{"compound": "Sc2PdCu", "space_group": "P4/mmm", "method": "PBEsol", "B_0 [GPa]": 110}
{"compound": "tetragonal KAlSnO4", "space_group": "I-4", "method": "SevenNet-0+D3(BJ) (machine-learned potential)", "G_H [GPa]": 14.71, "E_VRH [GPa]": 38.93, "elastic stiffness constant C11 [GPa]": 75.09, "elastic stiffness constant C12 [GPa]": 27.40, "elastic stiffness constant C13 [GPa]": 29.78, "elastic stiffness constant C33 [GPa]": 34.28}
{"compound": "trigonal Sr2CaS3", "space_group": "P-3m1", "method": "PBEsol on HSE06 bands with spin–orbit coupling", "electron mobility averaged over all directions at 300 K [cm²/(V s)]": 57.70, "electron mobility in the ab plane at 300 K [cm²/(V s)]": 57.83, "electron mobility along the c axis at 300 K [cm²/(V s)]": 57.46}
{"compound": "trigonal La2Ag3NiAl2", "space_group": "P3m1", "method": "LDA", "N(E) within ~0.2 eV of E_F [states/eV per atom]": 0.782}
{"compound": "hexagonal FrYTe2", "space_group": "P6_3/mmc", "system": "on the lattice of FrScTe2", "method": "HSE06", "theoretical minimum vertical band gap [eV]": 2.220}
{"compound": "MgHgSeTe", "space_group": "Cm", "method": "SevenNet-l3i5 (machine-learned potential)", "atomic volume [Å^3/atom]": 32.4}
{"compound": "chalcopyrite silver thioaluminate", "space_group": "I-42d", "system": "at 1 GPa", "method": "r2SCAN+D3(BJ)", "remark": "without LO-TO splitting", "highest Γ-point phonon frequency [cm^-1]": 460}
{"compound": "tetragonal VNi2Si2", "space_group": "I4/mmm", "method": "r2SCAN+SOC", "N(E) within ~0.2 eV of E_F [states/eV per atom]": 0.322, "largest local magnetic moment (spin contribution) [μB]": 1.062, "largest magnitude of the atomic orbital moment μ_L [μB]": 0.007}